First-principles data

At the SCAN level, Al5N3As2 (C2) (remark: doubtful: it includes the strain energy of another functional's geometry) shows an E_f of -0.94 eV/atom.

At the r²SCAN+D3(BJ)-ATM level, C on the O site (C_{O}) (site 2 of 4) in mcbirneyite (copper(II) orthovanadate) (1 in 16) shows a total spin magnetic moment of the cell of 3.998 Bohr magnetons and a maximum site-projected spin moment of 0.658 Bohr magnetons.

According to HSE06, the (001) surface of Co2Ag2Cu (C2/m) (16.6 Å film) (remark: doubtful: it includes the strain energy of another functional's geometry) has a surface energy of 0.97 J m-2.

According to OFR2, a neutral Ni monovacancy (VNi) in MgScPdNi (No. 216) (32-atom cell) has a N(E) within ~0.4 eV of E_F of 0.620 states/eV per atom.

At the HSE06 level, the (0 0 1) face of Ni3Al (trinickel aluminide) (No. 59) (8.6 Å film) shows an E_vac − E_F of 4.80 eV.

According to HSE06, a neutral Ga antisite on the Ni site (GaNi) (site 2 of 2) in Ni2GaS3 (No. 9) (36-atom cell) has a N(E) within ~0.4 eV of E_F of 0.420 states/eV per atom.

According to PET-OMAD-S (machine-learned potential), Zr6ZnBi2 (P-62m) has an elastic modulus C44 of 59.14 GPa, a highest zone-center phonon frequency of the computed cell of 250.1 cm-1, a ν_VRH of 0.301, a longitudinal sound velocity v_l (polycrystalline) of 4.274 km s⁻¹, a transverse acoustic velocity v_T in polycrystalline form of 2.281 km s⁻¹ and a θ_D from the mean sound velocity of 270.5 K.

At the PBEsol level, TiP (titanium phosphide) (No. 109) shows a N(E) within ~0.4 eV of E_F of 0.853 states/eV per atom, a spin polarization near E_F of -2.67 % and a maximum site-projected spin moment of 0.228 Bohr magnetons.